Simulation summary

BaCo4B4 in P42/n was studied in r2SCAN, where its Co quadrupolar coupling constant CQ (absolute value) equals 19.2 MHz, its maximum cobalt nuclear quadrupole resonance (NQR) frequency equals 3.86 MHz, its Vzz(B) equals 1.27 ×10²¹ V/m², its EFG asymmetry (B) equals 0.57, its B quadrupolar coupling constant CQ (absolute value) equals 1.25 MHz and its maximum boron nuclear quadrupole resonance (NQR) frequency equals 0.655 MHz.